DFT results

According to r²SCAN, a (014)-oriented ordered TiGe0.25Si0.75 surface [P21/m] (GeSi3-terminated, with 4 Ti beneath) has a workfunction of 4.41 eV.
At the r²SCAN+rVV10 with HSE06 band edges level, a Hg-on-Mg antisite defect in ordered Mg0.5Hg0.5SnAs2 [I-4] (at the chemical potential limit most favorable to the defect) shows an E_form at the VBM (q = 0) of 0.10 eV.
At the r²SCAN level, a neutral vacancy on the K sublattice in KNOF2 [Pnma] (K-rich conditions) shows an unrelaxed E_form of 7.19 eV and a change in total magnetic moment of 1 μ_B.
At the HSE level, the (110) surface of alpha-Mg2P2O7 [P21/c] (ending in O over 3 O, from the bulk band edges) shows an electron affinity χ of 1.07 eV.